harmonic transition-state theory on rev-vdW-DF2 run on RhO(a) → Rh(a) + O(a) dissociation step on the Rh(100) facet (remark: this method missed its lab check on barriers) finished: log10 of the forward rate constant in s⁻¹ at 200 °C = 10.4, log10 of the forward rate constant in s⁻¹ at 300 °C = 10.9, log10 of the forward rate constant in s⁻¹ at 400 °C = 11.2, log10 of the reverse rate constant in s⁻¹ at 300 °C, per site at unit coverages = 9.1